With r2SCAN, we obtain for Al$_{3}$NP$_{2}$ (space group Imm2, No. 44) a longitudinal speed of sound in a polycrystal of 8.777 km/s, a transverse speed of sound in a polycrystal of 5.020 km/s and an elastic Debye temperature of 652.8 K.
With LDA, we obtain for CsCdTlCl$_{6}$ (space group P312, No. 149) a lowest optical phonon at the zone centre (negative if imaginary) of 32.92 cm⁻¹.
With optPBE-vdW, we obtain for HgZnS2 (space group Pmn21) a hole mass (harmonic mean over directions) of 0.177 m_e.
With HSE06, we obtain for RbKP2F8 (space group C2) (on the lattice of RbKAs2F8) a calculated band gap of 6.2 eV.
With r2SCAN, we obtain for ordered In$_{0.5}$Ga$_{0.5}$P$_{0.25}$As$_{0.75}$ (space group Pmm2, No. 25) (remark: without LO-TO splitting) a highest zone-center phonon frequency of 331 cm⁻¹.
With SevenNet-0 (machine-learned potential), we obtain for SrFe$_{2}$O$_{6}$ (space group P-31m, No. 162) (remark: not the ground state) a shear modulus (Hill average) of 22.29 GPa, a Young's modulus (Hill average) of 59.40 GPa, an elastic constant C11 of 108.8 GPa, an elastic constant C12 of 55.75 GPa, an elastic constant C13 of 37.00 GPa and an elastic constant C33 of 72.87 GPa.
Calculations on As$_{2}$O$_{2}$Se (space group I4/mmm, No. 139) with PBEsol yield a lowest optical phonon at the zone centre (negative if imaginary) of -185.1 cm⁻¹.
Calculations on ordered GaTe$_{0.5}$S$_{0.5}$ (space group P-3m1, No. 164) with r2SCAN+D3(BJ) (remark: without LO-TO splitting) yield a highest zone-center phonon frequency of 313 cm⁻¹.
With HSE06, we obtain for LaZnPO (space group R-3m) a lowest optical phonon at the zone centre (negative if imaginary) of 78.09 cm⁻¹.
Calculations on Al$_{5}$N$_{2}$PAs$_{2}$ (space group Cm, No. 8) with PET-OMat-S (machine-learned potential) yield an elastic Debye temperature of 526.1 K.
Calculations on Mn5Al2 (space group R-3m) with HSE06 yield a net magnetic moment of 2.9 μB per atom.
Calculations on In$_{2}$S$_{3}$ (indium sulfide) (space group C2/m, No. 12) (biaxially strained by +3% in the (001) plane) with PBEsol yield a lowest optical phonon at the zone centre (negative if imaginary) of 22.69 cm⁻¹.
As measured, TaGe2 (P6222) has a band gap of 0 eV (C40, a metal, no gap). With TM, we obtain for TaGe$_{2}$ (tantalum digermanide) (space group P6$_{2}$22, No. 180) a calculated band gap of 0.0 eV.
Experiment gives ZnS (F-43m) at ambient pressure a thermal conductivity of 27 W/(m K) (m-ZnS grade). Experiment gives ZnS (wurtzite, P63mc) at ambient pressure a thermal conductivity of 27 W/(m K) (in the basal plane). Experiment gives ZnS (zincblende, F-43m) at ambient pressure a thermal conductivity of 26.4 W/(m K) (273 K, natural mineral). Calculations on 8H-zinc sulfide (space group P6$_{3}$mc, No. 186) (under an applied pressure of 3 GPa) with r2SCAN yield a lowest optical phonon at the zone centre (negative if imaginary) of 33.31 cm⁻¹, a mean lattice thermal conductivity at 300 K of 30.62 W/(m K), a lattice thermal conductivity across the c axis at 300 K of 32.19 W/(m K), a lattice thermal conductivity along the c axis at 300 K of 27.49 W/(m K) and a mean lattice thermal conductivity at 300 K with a single isotope of each element of 34.83 W/(m K).
Calculations on MoNi$_{2}$Al (space group P4/mmm, No. 123) (shear strain of +1.5% between the [110] and [001] directions) with HSE06 yield a lowest optical phonon at the zone centre (negative if imaginary) of 155.6 cm⁻¹.
Calculations on Hg5Zn2Te7 (space group I-4m2) with PBEsol yield a volume of 33 Å³ per atom.